| crystal | space group | case | theory | remark | result |
|---|---|---|---|---|---|
| BaZn2Bi2(10-11) surface | P-3m1 | film 10.8 angstroms in thickness | r2SCAN+SOC | doubtful: it includes the strain energy of another functional's geometry | surface energy σ 0.3 J/m² |
| Sc6HfTi3N8 | Cm | - | GAM | doubtful: it includes the strain energy of another functional's geometry | formation energy per atom -1.0 eV atom⁻¹ |
| LaRh2PtB | P2/m | Y-on-La substitution, on 1 of 6 sublattice sites | r2SCAN+SOC | doubtful: it includes the strain energy of another functional's geometry | substitutional energy -0.5 eV |
| Sc4Pt2AgZn | R-3m | - | SevenNet-0 (machine-learned potential) | - | C44 20.63 GPa; Poisson's ratio (Hill) 0.407; v_L (polycrystal) 3.969 km/s; polycrystalline shear wave velocity 1.569 km/s; elastic-constant Debye temperature T_D 199.2 K |